Ti5Mo4Al (P4/mmm)
functional: r²SCAN-L
volume: 16.0 Å3/atom